amorphous HfO₂ surface with an OH density of 6.7 nm⁻², pyridine adsorbed, 1.19 nm² cell, gas at 10 Pa by transition-state theory on ωB97M-V//r²SCAN+rVV10 (remark: not checked against measurements; one patch of a glass that a learned potential made) => log10 of the equilibrium fractional coverage by the intact molecule, ignoring reactions (250 °C) -0.2
β-Si₃N₄(0001) surface with OH and NH densities of 6.0 and 6.0 nm⁻², respectively, bis(acetylacetonato)dioxomolybdenum adsorbed, 1.50 nm² cell, gas at 10 Pa by transition-state theory on rev-vdW-DF2//r²SCAN+rVV10 (remark: not checked against measurements; the slab has a lower form) => log10 of the equilibrium fractional coverage by the intact molecule, ignoring reactions (250 °C) -4.6
clean TiN (100) facet, MoO2Cl2 adsorbed on a full inhibitor layer of bis(dimethylamino)dimethylsilane (bound by SiMe2(NMe2)2 → SiC4H12N* + C2H6N*; 1.1 per nm²), less one molecule per cell,, 1.78 nm² cell, gas at 10 Pa by transition-state theory on rev-vdW-DF2//r²SCAN+rVV10 (remark: not checked against measurements; its electronic state is in doubt; with estimated vibrations) => log10 of the equilibrium fractional coverage by the intact molecule, ignoring reactions (400 °C) 0.0
bare ruthenium(0001), RuO4 adsorbed on a full inhibitor layer of C6H6 (bound by C6H6 → C6H6*; 2.5 per nm²), 1.57 nm² cell, gas at 10 Pa by transition-state theory on rev-vdW-DF2//r²SCAN+rVV10 (remark: not checked against measurements; with estimated vibrations) => log10 of the equilibrium fractional coverage by the intact molecule, ignoring reactions (250 °C) 0.0
methylated a-SiO₂ representing SiOCH, with surface densities of 2.8 nm⁻² for Si-CH₃ and 1.4 nm⁻² for OH, TaCl5 adsorbed on a full inhibitor layer of (dimethylamino)trimethylsilane (bound by SiMe3(NMe2) + H* → SiC3H9* + C2H7N; 0.7 per nm²), 1.45 nm² cell, gas at 10 Pa by transition-state theory on HSE06-D3(BJ)//r²SCAN+rVV10 (remark: not checked against measurements; one patch of a glass that a learned potential made; the slab may have a lower form; with estimated vibrations) => log10 of the equilibrium fractional coverage by the intact molecule, ignoring reactions (400 °C) -8.3
bare copper(111), methoxo(methyl)bis(methylcyclopentadienyl)hafnium adsorbed on a full inhibitor layer of butanethiol (bound by BuSH → C4H9S* + ½ H2; 6.1 per nm²), less one molecule per cell,, 1.48 nm² cell, gas at 10 Pa by transition-state theory on rev-vdW-DF2//r²SCAN+rVV10 (remark: not checked against measurements; with estimated vibrations) => log10 of the equilibrium fractional coverage by the intact molecule, ignoring reactions (250 °C) -10.1
amorphous Al2O3 with 7.2 OH per nm², bis(ethylbenzene)molybdenum adsorbed on a full inhibitor layer of acetylacetone (enol) (bound by Hacac + OH* → C5H7O2* + H2O; 3.6 per nm²), less one molecule per cell,, 1.11 nm² cell, gas at 10 Pa by transition-state theory on HSE06-D3(BJ)//r²SCAN+rVV10 (remark: not checked against measurements; crowded by its periodic images; one patch of a glass that a learned potential made; the slab has a lower form; with estimated vibrations) => log10 of the equilibrium fractional coverage by the intact molecule, ignoring reactions (250 °C) -7.7
Mo(110)-(2×1)-O (0.5 ML, threefold hollow sites), (dimethylamino)trimethylsilane adsorbed, 1.12 nm² cell, gas at 10 Pa by transition-state theory on r²SCAN+rVV10 (remark: not checked against measurements) => log10 of the equilibrium fractional coverage by the intact molecule, ignoring reactions (250 °C) -6.9